First-principles data

zinc germanium arsenide (ZnGeAs2) [P-4m2, No. 115], bismuth on the germanium site, 1 in 8 by optPBE-vdW (remark: doubtful: it includes the strain energy of another functional's geometry) → substitution energy 0.77 eV
ZrTiNi2Ge4 [P4mm, No. 99], arsenic on the germanium site (site 1 of 3), 1 in 16 by hybrid DFT (HSE06) → substitution energy -0.43 eV
ScAuGa [P-6m2, No. 187], mercury on the gallium site, 1 in 12 by r²SCAN+SOC (remark: doubtful: it includes the strain energy of another functional's geometry) → substitution energy 0.82 eV
YPd2Al [P63/mmc, No. 194], nickel on the aluminum site, 1 in 8 by hybrid DFT (HSE06) (remark: doubtful) → substitution energy 1.70 eV
MgPd9Zn2 [P4/mmm, No. 123], aluminum on the zinc site, 1 in 8 by DFT (r2SCAN) → substitution energy -1.13 eV
barium bismuthate (BaBiO3) [R3, No. 146], tin on the bismuth site (site 2 of 2), 1 in 8 by DFT (PBEsol) → substitution energy -1.53 eV
A15 niobium stannide, silver on the tin site, 1 in 8 by SCAN+rVV10 (remark: doubtful: it includes the strain energy of another functional's geometry) → substitution energy 2.08 eV
Y2AgZn4Al3 [C222, No. 21], magnesium on the zinc site (site 2 of 3), 1 in 12 by BEEF-vdW (remark: doubtful: it includes the strain energy of another functional's geometry) → substitution energy 0.52 eV
MgCd7Se6Te2 [C2, No. 5], arsenic on the selenium site (site 2 of 3), 1 in 18 by DFT (r2SCAN) → substitution energy 2.43 eV
ZrSnSe4 [I-4], Sb substituting for Sn, 1 in 5 by r²SCAN+D3(BJ)-ATM → substitution energy 1.25 eV
Cr2MoVO6 [R3, No. 146], gold on the chromium site (site 2 of 2), 1 in 8 by DFT (r2SCAN) (remark: doubtful: it includes the strain energy of another functional's geometry) → substitution energy 4.86 eV
RbKPb2I6 [R3, No. 146], selenium on the iodine site (site 1 of 2), 1 in 18 by DFT (r2SCAN) → substitution energy 2.01 eV
Pb5Sn2Se7 [P-1, No. 2], bismuth on the tin site, 1 in 4 by DFT (r2SCAN) (remark: doubtful: it includes the strain energy of another functional's geometry) → substitution energy 0.59 eV
NiSi [Pmmn], Ga substituting for Si, 1 in 16 by r²SCAN+SOC (remark: doubtful: it includes the strain energy of another functional's geometry) → substitution energy 0.10 eV
Hf2Sb [I4/mmm, No. 139], bismuth on the antimony site, 1 in 16 by r²SCAN+SOC (remark: doubtful: it includes the strain energy of another functional's geometry) → substitution energy 0.97 eV
BaH2O7Br2 [C2/c, No. 15], sulfur on the oxygen site (site 4 of 4), 1 in 14 by MACE-MPA-0 (machine-learned potential) → substitution energy 2.33 eV